Relaxed structures from a DFT study of Ga on Ge's site next to a vacancy of O in GeO2 (P42/mnm)

They can include metastable forms and reference structures, such as a clean host or a free molecule. Learned potentials proposed many of the starting structures, and made any amorphous part.

A periodic cell (GaGe47O95, charge +1), relaxed in HSE06:
143
Lattice="0 8.8155 8.5845 8.8155 0 -8.5845 0 8.8155 -8.5845" pbc="T T T"
O 7.487 7.46 -14.307
Ge 6.611 6.616 -12.873
O 5.27 7.969 -12.881
O 7.96 9.669 -12.876
Ge 4.367 8.776 -11.454
O 7.474 11.883 -11.468
Ge 8.813 13.223 -11.478
Ge 8.8 4.394 -11.436
O 7.448 7.478 -11.431
Ge 8.812 8.821 -11.439
O 5.751 10.16 -11.425
O 7.958 5.257 -10.01
Ge 6.614 6.595 -10.009
O 5.194 7.931 -9.967
O 3.521 9.603 -9.967
O 7.964 9.688 -10.013
Ge 6.657 11.066 -10.048
O 5.279 12.373 -10.013
O 7.999 14.1 -10.015
O 7.461 3.054 -8.579
Ge 8.808 4.402 -8.583
O 5.767 5.741 -8.582
O 7.443 7.484 -8.585
Ge 4.59 8.999 -8.593
O 5.829 10.238 -8.589
O 3.075 11.852 -8.585
O 7.49 11.899 -8.586
Ge 4.417 13.231 -8.583
O 5.773 14.571 -8.585
O 7.475 16.276 -8.58
O 7.976 0.832 -7.154
Ge 6.608 2.202 -7.156
O 5.238 3.569 -7.154
O 3.542 5.327 -7.163
O 7.959 5.259 -7.158
Ge 6.617 6.593 -7.162
O 5.188 7.928 -7.21
O 0.918 7.951 -7.163
O 3.519 9.596 -7.21
O 7.962 9.688 -7.154
Ge 2.184 11.026 -7.162
O 5.279 12.371 -7.154
Ge 6.611 15.433 -7.151
Ge 6.651 11.06 -7.133
O 7.984 14.087 -7.143
Ge 2.061 6.47 -6.992
O 5.745 10.154 -5.75
O 5.753 1.346 -5.732
O 7.453 3.047 -5.733
O 3.051 3.081 -5.722
Ge 4.41 4.418 -5.718
Ge 8.809 4.403 -5.731
O 5.74 5.77 -5.733
O 3.02 7.429 -5.718
O 7.436 7.48 -5.74
Ge 0.009 8.819 -5.718
Ge 4.385 8.794 -5.734
Ge 8.811 8.821 -5.723
O 1.361 10.149 -5.733
O 3.071 11.845 -5.74
O 7.459 11.868 -5.702
Ge 4.412 13.22 -5.723
Ge 8.776 13.185 -5.694
O 5.769 14.574 -5.724
O 1.298 5.707 -5.605
O 3.56 0.864 -4.296
Ge 2.207 2.205 -4.289
Ge 6.594 2.187 -4.301
O 5.26 3.553 -4.291
O 7.928 5.243 -4.321
O 3.551 5.264 -4.278
Ge 6.61 6.61 -4.298
O 0.855 7.96 -4.278
O 5.242 7.95 -4.305
O 3.541 9.651 -4.305
O 7.952 9.672 -4.293
Ge 2.201 11.019 -4.298
Ge 6.586 10.995 -4.28
O 0.834 12.337 -4.321
O 5.263 12.361 -4.293
O 3.561 14.068 -4.306
O 7.941 14.063 -4.272
Ge 2.207 6.616 -4.223
O 1.299 14.523 -3.002
Ge 4.412 4.405 -2.855
O 5.764 5.756 -2.86
O 7.467 7.465 -2.868
Ge 4.407 8.816 -2.861
O 1.347 10.173 -2.86
O 5.744 10.153 -2.861
O 3.056 11.876 -2.868
O 7.453 11.862 -2.858
Ge 4.409 13.231 -2.859
O 5.753 14.584 -2.858
O 3.053 16.277 -2.913
O 3.069 3.041 -2.846
O 1.345 5.754 -2.833
O 3.059 7.468 -2.834
Ga 2.09 15.315 -1.559
Ge 2.186 2.207 -1.425
O 0.848 3.552 -1.425
O 3.557 5.256 -1.424
Ge 2.198 6.607 -1.408
Ge 6.617 6.617 -1.433
O 0.847 7.966 -1.424
O 5.263 7.962 -1.43
O 3.553 9.672 -1.43
O 7.948 9.671 -1.435
Ge 2.208 11.026 -1.433
Ge 6.607 11.016 -1.428
O 0.876 12.408 -1.43
O 5.262 12.357 -1.435
O 3.585 14.095 -1.415
O 0.87 16.809 -1.415
O 1.332 1.361 0.002
O 1.345 5.754 0.004
O 3.055 7.464 0.003
Ge 0.007 8.826 0.002
Ge 4.407 8.817 -0.001
Ge 8.81 8.811 -0.013
O 1.347 10.182 0
O 5.757 10.166 0.006
O 3.052 11.884 0.005
Ge 0.001 13.226 0.004
Ge 4.402 13.219 -0.013
O 1.419 14.643 0.059
O 0.85 3.552 1.426
O 3.56 5.253 1.428
Ge 2.2 6.609 1.424
O 0.844 7.969 1.428
O 5.264 7.962 1.429
O 3.553 9.673 1.429
Ge 2.209 11.02 1.433
O 0.862 12.393 1.441
O 1.347 5.756 2.836
O 3.059 7.468 2.84
Ge 4.406 8.815 2.857
O 1.349 10.178 2.861
Ge 2.206 6.615 4.255
O 0.844 7.97 4.278
O 0.839 12.35 4.312
Ge 0.006 8.818 5.726
O 1.359 10.162 5.727

A periodic cell (GaGe47O95, charge -1), relaxed in HSE06:
143
Lattice="0 8.8155 8.5845 8.8155 0 -8.5845 0 8.8155 -8.5845" pbc="T T T"
O 7.465 7.465 -14.314
Ge 8.803 8.803 -14.322
O 7.963 9.671 -12.876
Ge 6.614 11.02 -12.875
O 7.462 7.462 -11.456
Ge 8.811 8.811 -11.451
O 5.764 10.157 -11.45
Ge 8.812 4.41 -11.448
Ge 4.409 8.812 -11.448
O 7.467 11.872 -11.442
O 7.957 5.261 -10.016
Ge 6.612 6.612 -10.023
O 5.261 7.958 -10.016
O 3.567 9.674 -10.019
O 7.96 9.666 -10.016
Ge 6.606 11.019 -10.016
O 5.25 12.344 -10.027
O 7.989 14.067 -10
O 7.475 3.049 -8.584
Ge 4.41 4.41 -8.584
Ge 8.813 4.405 -8.584
O 5.761 5.761 -8.584
O 3.049 7.476 -8.584
O 7.464 7.465 -8.584
Ge 4.405 8.813 -8.584
Ge 8.814 8.815 -8.584
O 5.76 10.157 -8.584
O 7.465 11.865 -8.584
Ge 6.651 15.467 -7.264
O 5.267 3.558 -7.152
O 3.558 5.267 -7.152
O 7.957 5.261 -7.152
O 5.261 7.958 -7.152
O 7.96 9.666 -7.152
Ge 6.606 11.019 -7.152
O 7.989 14.067 -7.168
O 7.913 0.832 -7.129
Ge 6.62 2.188 -7.15
Ge 2.188 6.62 -7.15
Ge 6.612 6.612 -7.145
O 0.831 7.913 -7.129
O 3.567 9.674 -7.148
Ge 2.226 11.042 -7.146
O 5.25 12.344 -7.14
O 5.773 14.589 -5.77
O 5.739 1.365 -5.713
O 3.058 3.059 -5.717
O 7.464 3.062 -5.72
Ge 4.41 4.41 -5.722
Ge 8.812 4.41 -5.72
O 1.365 5.739 -5.713
O 5.76 5.761 -5.711
O 3.062 7.464 -5.72
O 7.462 7.462 -5.712
Ge 4.409 8.812 -5.72
Ge 8.811 8.811 -5.717
O 1.351 10.167 -5.734
O 5.764 10.157 -5.718
O 3.063 11.879 -5.713
O 7.467 11.872 -5.726
Ge 4.432 13.248 -5.728
Ge 2.2 2.2 -4.286
O 5.27 3.565 -4.288
O 3.564 5.271 -4.288
O 7.96 5.258 -4.285
Ge 2.204 6.615 -4.291
Ge 6.606 6.607 -4.258
O 0.855 7.963 -4.292
O 5.258 7.961 -4.284
O 3.549 9.666 -4.293
O 7.963 9.671 -4.292
Ge 2.2 11.016 -4.297
Ge 6.614 11.02 -4.293
O 0.85 12.365 -4.293
O 5.27 12.38 -4.296
O 3.564 14.086 -4.296
O 7.96 14.074 -4.299
Ge 6.606 15.422 -4.325
O 5.258 16.776 -4.299
O 3.063 3.063 -2.871
Ge 4.432 4.433 -2.855
O 1.341 5.764 -2.866
O 3.056 7.467 -2.858
O 7.465 7.465 -2.854
Ge 4.407 8.82 -2.86
O 1.349 10.165 -2.864
O 5.739 10.181 -2.871
O 3.058 11.874 -2.867
O 7.464 11.878 -2.864
Ge 0.004 13.223 -2.86
Ge 4.41 13.226 -2.862
O 1.365 14.555 -2.871
O 5.76 14.576 -2.873
O 3.062 16.28 -2.864
O 5.773 5.774 -2.814
Ge 8.803 8.803 -2.846
O 7.913 9.647 -1.455
O 0.831 16.729 -1.455
Ge 2.226 2.227 -1.438
O 0.859 3.567 -1.435
O 3.528 5.25 -1.443
Ge 2.203 6.606 -1.431
O 0.851 7.96 -1.432
O 5.251 7.99 -1.415
O 3.539 9.677 -1.433
Ge 2.204 11.02 -1.433
Ge 6.62 11.004 -1.434
O 0.861 12.355 -1.433
O 5.267 12.374 -1.432
O 3.558 14.083 -1.432
Ge 2.188 15.436 -1.434
Ge 6.652 6.652 -1.319
Ga 0.097 0.097 0
O 1.419 1.42 0.001
O 3.081 3.081 0.001
Ge 4.39 4.391 0.001
O 5.682 5.683 0.001
O 1.341 5.761 0.001
O 3.049 7.466 0.001
Ge 4.391 8.833 0
O 1.348 10.164 0.001
O 5.74 10.185 0.001
O 3.058 11.874 0.001
Ge 0.017 13.207 0.001
O 1.369 14.556 0.001
O 0.858 3.567 1.436
O 3.528 5.25 1.444
Ge 2.203 6.606 1.432
O 0.851 7.96 1.433
O 5.252 7.99 1.416
O 3.539 9.677 1.434
Ge 2.204 11.02 1.434
O 0.861 12.355 1.434
O 1.341 5.764 2.867
O 3.056 7.467 2.859
Ge 4.407 8.82 2.861
O 1.349 10.165 2.865
Ge 0.004 13.223 2.861
Ge 2.204 6.615 4.292
O 0.855 7.963 4.293
O 3.549 9.666 4.294
O 0.85 12.365 4.294
O 1.351 10.167 5.735

A periodic cell (GaGe47O95, charge +1), relaxed in DD-r2SCAN (24.9% exact exchange):
143
Lattice="0 8.7384 8.5328 8.7384 0 -8.5328 0 8.7384 -8.5328" pbc="T T T"
O 7.426 7.397 -14.223
Ge 6.555 6.559 -12.798
O 5.229 7.898 -12.806
O 7.888 9.587 -12.8
Ge 8.725 4.357 -11.369
O 7.386 7.416 -11.364
Ge 4.333 8.703 -11.388
Ge 8.736 8.745 -11.372
O 5.698 10.068 -11.357
O 7.411 11.781 -11.4
Ge 8.736 13.106 -11.411
O 7.887 5.215 -9.951
Ge 6.556 6.538 -9.951
O 7.894 9.606 -9.954
Ge 6.6 10.97 -9.987
O 5.236 12.263 -9.954
O 7.927 13.979 -9.957
O 5.151 7.858 -9.908
O 3.489 9.521 -9.908
O 7.399 3.031 -8.529
Ge 8.733 4.364 -8.534
O 5.717 5.687 -8.532
O 7.381 7.422 -8.535
Ge 4.547 8.917 -8.543
O 5.777 10.146 -8.538
O 3.052 11.751 -8.535
O 7.429 11.799 -8.536
Ge 4.379 13.115 -8.533
O 5.721 14.442 -8.535
O 7.414 16.137 -8.53
O 5.144 7.855 -7.169
O 3.485 9.514 -7.169
O 7.904 0.828 -7.113
Ge 6.552 2.183 -7.115
O 5.197 3.535 -7.113
O 7.888 5.216 -7.117
O 3.511 5.285 -7.124
Ge 6.56 6.536 -7.121
O 0.915 7.88 -7.124
O 7.891 9.606 -7.113
Ge 2.167 10.93 -7.121
Ge 6.594 10.964 -7.093
O 5.236 12.261 -7.113
O 7.912 13.966 -7.101
Ge 6.555 15.298 -7.11
Ge 2.045 6.415 -6.954
O 5.701 1.332 -5.699
O 7.392 3.023 -5.701
O 3.028 3.058 -5.69
Ge 4.373 4.378 -5.685
Ge 8.733 4.365 -5.699
O 5.688 5.718 -5.7
O 2.998 7.368 -5.684
O 7.374 7.418 -5.708
Ge 0.009 8.743 -5.685
Ge 4.347 8.717 -5.7
Ge 8.735 8.744 -5.691
O 1.348 10.058 -5.7
O 5.692 10.062 -5.718
O 3.048 11.744 -5.708
O 7.397 11.766 -5.67
Ge 4.374 13.105 -5.691
Ge 8.701 13.071 -5.662
O 5.717 14.444 -5.691
O 1.286 5.656 -5.575
O 3.528 0.86 -4.273
Ge 2.189 2.186 -4.265
Ge 6.537 2.169 -4.277
O 5.217 3.519 -4.267
O 3.519 5.22 -4.255
O 7.857 5.201 -4.297
Ge 6.553 6.553 -4.274
O 0.85 7.889 -4.255
O 5.2 7.878 -4.28
O 3.509 9.57 -4.28
O 7.881 9.59 -4.269
Ge 2.184 10.923 -4.274
Ge 6.53 10.9 -4.257
O 0.831 12.227 -4.297
O 5.22 12.251 -4.269
O 3.528 13.948 -4.283
Ge 2.188 6.558 -4.2
O 7.871 13.944 -4.249
O 1.286 14.394 -2.985
O 7.406 7.402 -2.853
O 3.033 11.776 -2.853
O 3.031 16.139 -2.9
O 3.046 3.017 -2.831
Ge 4.375 4.367 -2.84
O 1.331 5.701 -2.818
O 5.712 5.704 -2.844
O 3.036 7.405 -2.819
Ge 4.369 8.739 -2.844
O 1.334 10.082 -2.844
O 5.693 10.062 -2.846
O 7.392 11.762 -2.843
Ge 4.37 13.116 -2.844
O 5.701 14.454 -2.843
Ga 2.075 15.183 -1.551
Ge 2.168 2.187 -1.419
O 0.845 3.519 -1.419
O 3.524 5.213 -1.418
Ge 2.18 6.55 -1.402
Ge 6.561 6.559 -1.426
O 0.843 7.894 -1.418
O 5.221 7.89 -1.423
O 3.52 9.591 -1.423
O 7.877 9.589 -1.428
Ge 2.189 10.93 -1.426
Ge 6.55 10.92 -1.422
O 5.219 12.247 -1.428
O 0.871 12.296 -1.424
O 3.552 13.976 -1.408
O 0.868 16.66 -1.408
O 1.317 1.348 0
O 1.332 5.701 0.002
O 3.033 7.402 0.001
Ge 0.007 8.749 0
Ge 4.37 8.74 -0.003
Ge 8.734 8.736 -0.015
O 1.334 10.09 -0.002
O 5.705 10.075 0.004
O 3.029 11.784 0.003
Ge 0.007 13.115 0.002
Ge 4.366 13.104 -0.015
O 1.4 14.508 0.057
O 0.846 3.519 1.416
O 3.526 5.21 1.417
Ge 2.182 6.552 1.414
O 0.841 7.896 1.417
O 5.222 7.891 1.418
O 3.521 9.592 1.418
Ge 2.19 10.925 1.422
O 0.858 12.282 1.432
O 1.334 5.704 2.817
O 3.036 7.406 2.821
Ge 4.368 8.738 2.837
O 1.336 10.086 2.842
Ge 2.188 6.558 4.228
O 0.84 7.898 4.25
O 0.836 12.24 4.284
Ge 0.008 8.74 5.689
O 1.346 10.071 5.69

A periodic cell (GaGe47O95, charge -1), relaxed in DD-r2SCAN (24.9% exact exchange):
143
Lattice="0 8.7384 8.5328 8.7384 0 -8.5328 0 8.7384 -8.5328" pbc="T T T"
O 7.401 7.402 -14.23
Ge 8.727 8.727 -14.236
O 7.89 9.588 -12.799
Ge 6.555 10.923 -12.798
Ge 8.734 4.371 -11.379
O 7.398 7.398 -11.389
Ge 4.37 8.735 -11.379
Ge 8.733 8.733 -11.383
O 5.71 10.065 -11.381
O 7.403 11.77 -11.373
O 7.884 5.218 -9.956
Ge 6.553 6.553 -9.963
O 5.217 7.885 -9.956
O 3.532 9.591 -9.959
O 7.887 9.583 -9.956
Ge 6.548 10.921 -9.955
O 5.206 12.233 -9.965
O 7.914 13.947 -9.94
O 7.41 3.026 -8.532
Ge 4.37 4.371 -8.532
Ge 8.735 4.366 -8.532
O 5.707 5.707 -8.532
O 3.025 7.41 -8.532
O 7.401 7.401 -8.532
Ge 4.365 8.735 -8.532
Ge 8.736 8.736 -8.532
O 5.707 10.064 -8.532
O 7.403 11.762 -8.532
Ge 6.6 15.339 -7.227
O 7.841 0.829 -7.084
Ge 6.559 2.17 -7.107
O 5.222 3.524 -7.108
O 3.523 5.222 -7.108
O 7.884 5.218 -7.109
Ge 2.169 6.56 -7.107
Ge 6.553 6.553 -7.101
O 0.828 7.841 -7.084
O 5.217 7.885 -7.109
O 3.532 9.591 -7.105
O 7.887 9.583 -7.108
Ge 2.203 10.942 -7.105
Ge 6.548 10.921 -7.109
O 5.206 12.233 -7.099
O 7.914 13.947 -7.125
O 5.684 1.35 -5.678
O 3.033 3.034 -5.683
O 7.399 3.038 -5.685
Ge 4.371 4.371 -5.686
Ge 8.734 4.37 -5.685
O 1.349 5.685 -5.678
O 5.706 5.706 -5.675
O 3.037 7.4 -5.685
O 7.398 7.398 -5.676
Ge 4.37 8.735 -5.685
Ge 8.733 8.733 -5.682
O 1.335 10.074 -5.699
O 5.71 10.065 -5.683
O 3.038 11.777 -5.68
O 7.403 11.77 -5.691
Ge 4.393 13.132 -5.695
O 5.719 14.458 -5.737
Ge 2.181 2.181 -4.26
O 5.226 3.53 -4.261
O 3.529 5.226 -4.261
O 7.887 5.214 -4.258
Ge 2.184 6.556 -4.265
O 0.849 7.89 -4.266
O 5.214 7.888 -4.258
O 3.515 9.583 -4.267
O 7.89 9.588 -4.265
Ge 2.181 10.919 -4.272
Ge 6.555 10.923 -4.267
O 0.844 12.254 -4.267
O 5.225 12.268 -4.271
O 3.529 13.964 -4.271
O 7.887 13.953 -4.273
Ge 6.547 15.286 -4.302
O 5.214 16.626 -4.273
Ge 6.547 6.547 -4.229
O 3.038 3.038 -2.852
O 5.684 10.088 -2.853
O 1.349 14.423 -2.853
O 5.706 14.445 -2.856
Ge 4.393 4.393 -2.837
O 1.326 5.71 -2.848
O 5.72 5.72 -2.795
O 3.031 7.404 -2.84
O 7.401 7.402 -2.835
Ge 4.368 8.74 -2.842
Ge 8.727 8.727 -2.828
O 1.334 10.073 -2.847
O 3.033 11.772 -2.849
O 7.399 11.776 -2.847
Ge 0.001 13.107 -2.842
Ge 4.371 13.109 -2.846
O 3.037 16.138 -2.847
Ge 2.203 2.204 -1.427
O 0.852 3.533 -1.426
O 3.494 5.207 -1.432
Ge 2.182 6.548 -1.422
O 0.845 7.888 -1.423
O 5.208 7.915 -1.407
O 3.506 9.593 -1.424
O 7.841 9.567 -1.447
Ge 2.183 10.922 -1.425
Ge 6.559 10.908 -1.425
O 0.854 12.245 -1.424
O 5.222 12.262 -1.423
O 3.523 13.961 -1.423
Ge 2.169 15.298 -1.425
O 0.828 16.58 -1.447
Ge 6.6 6.6 -1.304
Ga 0.084 0.084 0.001
O 1.4 1.4 0.001
O 3.054 3.054 0.001
Ge 4.352 4.353 0.001
O 5.634 5.634 0.001
O 1.325 5.708 0.001
O 3.023 7.403 0.001
Ge 4.353 8.754 0.001
O 1.333 10.072 0.001
O 5.686 10.093 0.001
O 3.033 11.772 0.001
Ge 0.015 13.092 0.001
O 1.354 14.425 0.001
O 0.852 3.533 1.427
O 3.494 5.207 1.433
Ge 2.182 6.548 1.424
O 0.845 7.887 1.425
O 5.208 7.915 1.408
O 3.506 9.593 1.425
Ge 2.183 10.922 1.426
O 0.854 12.245 1.425
O 1.326 5.71 2.85
O 3.031 7.404 2.841
Ge 4.368 8.74 2.843
O 1.334 10.073 2.848
Ge 0.001 13.107 2.843
Ge 2.184 6.556 4.266
O 0.849 7.89 4.267
O 3.515 9.583 4.268
O 0.844 12.254 4.268
O 1.336 10.074 5.7

A periodic cell (GaGe47O95, charge -1), relaxed in r2SCAN:
143
Lattice="0 8.8232 8.6103 8.8232 0 -8.6103 0 8.8232 -8.6103" pbc="T T T"
O 7.472 7.473 -14.352
Ge 8.81 8.81 -14.366
O 7.968 9.681 -12.915
Ge 6.619 11.029 -12.914
Ge 8.819 4.413 -11.482
O 7.469 7.469 -11.49
Ge 4.412 8.82 -11.482
Ge 8.818 8.819 -11.486
O 5.767 10.164 -11.485
O 7.474 11.883 -11.477
Ge 6.617 6.617 -10.053
O 5.255 12.354 -10.057
O 7.962 5.266 -10.046
O 5.266 7.963 -10.046
O 3.567 9.683 -10.049
O 7.965 9.676 -10.046
Ge 6.611 11.028 -10.046
O 7.994 14.08 -10.03
O 7.482 3.052 -8.61
Ge 4.413 4.413 -8.61
Ge 8.82 4.408 -8.61
O 5.764 5.764 -8.61
O 3.051 7.482 -8.61
O 7.471 7.472 -8.61
Ge 4.407 8.82 -8.61
Ge 8.821 8.822 -8.61
O 5.763 10.164 -8.61
O 7.472 11.876 -8.61
Ge 6.658 15.481 -7.283
O 7.917 0.83 -7.153
Ge 6.624 2.189 -7.171
O 5.272 3.559 -7.173
O 3.559 5.273 -7.173
O 7.962 5.266 -7.174
Ge 2.189 6.625 -7.171
Ge 6.617 6.617 -7.167
O 0.83 7.918 -7.153
O 5.266 7.963 -7.174
O 3.567 9.683 -7.17
O 7.965 9.676 -7.173
Ge 6.611 11.028 -7.173
Ge 2.226 11.05 -7.168
O 5.255 12.354 -7.162
O 7.994 14.079 -7.19
O 1.35 10.173 -5.752
O 5.777 14.601 -5.786
O 5.742 1.365 -5.73
O 3.061 3.062 -5.734
O 7.471 3.064 -5.737
Ge 4.413 4.413 -5.739
Ge 8.819 4.413 -5.737
O 1.364 5.742 -5.73
O 5.763 5.763 -5.728
O 3.064 7.472 -5.737
O 7.469 7.469 -5.729
Ge 4.412 8.82 -5.737
Ge 8.818 8.819 -5.734
O 5.767 10.164 -5.735
O 3.066 11.89 -5.731
O 7.474 11.883 -5.743
Ge 4.435 13.259 -5.745
O 5.276 3.566 -4.301
O 3.565 5.276 -4.301
O 7.965 5.263 -4.298
Ge 2.205 6.62 -4.304
Ge 6.611 6.611 -4.272
O 0.857 7.969 -4.305
O 5.262 7.966 -4.298
O 3.55 9.675 -4.306
O 7.968 9.681 -4.305
Ge 2.201 11.025 -4.311
Ge 6.619 11.029 -4.305
O 0.851 12.374 -4.306
O 5.275 12.389 -4.309
O 3.565 14.099 -4.309
O 7.965 14.086 -4.311
Ge 6.611 15.435 -4.337
O 5.262 16.789 -4.311
O 3.066 3.066 -2.878
Ge 4.435 4.436 -2.864
O 1.34 5.767 -2.874
O 3.059 7.474 -2.866
O 7.473 7.473 -2.867
Ge 4.41 8.827 -2.869
Ge 8.81 8.81 -2.854
O 1.348 10.172 -2.873
O 5.742 10.188 -2.879
O 3.061 11.885 -2.875
O 7.471 11.888 -2.872
Ge 0.003 13.233 -2.869
Ge 4.413 13.236 -2.87
O 1.364 14.565 -2.879
O 5.763 14.587 -2.881
O 3.064 16.295 -2.872
O 5.777 5.777 -2.823
O 7.917 9.654 -1.456
O 0.83 16.741 -1.456
Ge 2.226 2.227 -1.441
O 0.859 3.568 -1.439
O 3.53 5.256 -1.447
Ge 2.204 6.612 -1.436
O 0.852 7.966 -1.436
O 5.256 7.994 -1.419
O 3.54 9.686 -1.437
Ge 2.205 11.029 -1.438
Ge 6.624 11.013 -1.438
O 0.863 12.364 -1.437
O 5.272 12.383 -1.436
O 3.559 14.096 -1.436
Ge 2.189 15.448 -1.438
Ge 6.658 6.658 -1.326
Ga 0.093 0.093 0.001
O 1.416 1.416 0.001
O 3.083 3.084 0.001
Ge 4.394 4.395 0.001
O 5.689 5.69 0.001
O 1.341 5.764 0.001
O 3.052 7.473 0.001
Ge 4.394 8.84 0.001
O 1.348 10.171 0.001
O 5.742 10.192 0.001
O 3.061 11.885 0.001
Ge 0.016 13.217 0.001
O 1.369 14.566 0.001
O 0.859 3.568 1.44
O 3.53 5.256 1.448
Ge 2.204 6.612 1.437
O 0.852 7.966 1.437
O 5.256 7.994 1.421
O 3.54 9.686 1.438
Ge 2.205 11.029 1.439
O 0.863 12.364 1.438
O 1.34 5.767 2.876
O 3.059 7.474 2.867
Ge 4.41 8.827 2.87
O 1.348 10.172 2.874
Ge 0.003 13.233 2.87
Ge 2.205 6.62 4.305
O 0.857 7.969 4.306
O 3.55 9.675 4.307
Ge 2.201 11.025 4.312
O 0.851 12.374 4.307
O 1.35 10.173 5.754
